Simulation summary

| Compound | Space group | Case | Theory | Remark | Density of states within about 0.2 eV of the Fermi level [states/eV per atom] |
|---|---|---|---|---|---|
| (100)-oriented CaRu$_{2}$GeAs surface | I4mm | t$_{film}$ = 4.2 Å | vdW-DF3-opt2 | - | 1.022 |
| Nb2B3 | Cmcm | (001) surface, 4.7 Å film | HSE12s | doubtful | 0.350 |